Ir (C2/m); r2SCAN; calculated bandgap energy 0.00 eV; vs experimental value: Ir (phase not stated): band gap 0 eV (metallic, no gap)
Rb2CuScF6 (Fm-3m), no spin; r²SCAN+U; calculated bandgap energy 1.97 eV
MgZn5O6 (Pmn2_1); HSE06; calculated bandgap energy 2.92 eV
Lu4Hf3S12 (C2/m); HSE06; calculated bandgap energy 2.32 eV